The (121) surface of Nb2CuSi2 (Immm) was studied in the study of adsorption in HSE06 (starting from r2SCAN's structures), where its adsorption energy E_ads of O at the HSE06 level equals -0.866 eV. Within the study of adsorption in HSE06 (starting from r2SCAN's structures), NiNb2Si2(20-1) surface (C2/m) is found to have an adsorption energy E_ads of O at the HSE06 level of -0.789 eV.